Computed values

r2SCAN meta-GGA gives rhombohedral intermetallic YAu2Zn2Ga2 (R-3m, rhombohedral) a formation enthalpy of -0.43 eV/atom.